Simulation summary

The reaction Ti* + 2 GaCl3(g) → [2 Ga in Ti's place, with 2 Cl adsorbed]* + TiCl4(g) at a top Ti atom (originally bonded to 5 O) on TiO2 (rutile, P4₂/mnm, clean (110) surface) (1.15 nm² cell) was studied in ωB97M-V//r2SCAN+rVV10 (remark: not checked against measurements; sensitive to the slab's thickness; the new atom lies far from the old one's site), where its conversion energy ΔE_conv equals -1.06 eV.
Within HSE06-D3(BJ)//r2SCAN+rVV10, the reaction Cu* + BBr3(g) → [1 B in Cu's place, with 2 Br adsorbed]* + CuBr(g) at a top Cu atom (originally bonded to 1 O) on (111)-oriented Cu2O with a clean surface (1.24 nm² cell) (remark: not checked against measurements; another spin state is close in energy; its electronic state is in doubt) is found to have a conversion energy ΔE_conv of -2.61 eV.
The reaction Co* + TaCl5(g) → [1 Ta in Co's place, with 3 Cl adsorbed]* + CoCl2(g) at a top Co atom (originally bonded to 5 O) on (100)-oriented CoO with a clean surface (1.42 nm² cell) was studied in HSE06-D3(BJ)//r2SCAN+rVV10 (remark: not checked against measurements; a structure isn't fully relaxed), where its conversion energy ΔE_conv equals -2.79 eV.
Within rev-vdW-DF2//r2SCAN+rVV10, the reaction La* + WCl6(g) → [1 W in La's place, with 3 Cl adsorbed]* + LaCl3(g) at a top La atom (originally bonded to 6 O) on clean hexagonal La2O3(0001) surface (1.20 nm² cell) (remark: not checked against measurements) is found to have a conversion energy ΔE_conv of -5.22 eV.
The reaction Sc* + BCl3(g) → [1 B in Sc's place]* + ScCl3(g) at a top Sc atom (originally bonded to 5 O) on clean (111) surface of bixbyite Sc2O3 (1.67 nm² cell) was studied in RPBE//r2SCAN+rVV10 (remark: not checked against measurements), where its conversion energy ΔE_conv equals 0.99 eV.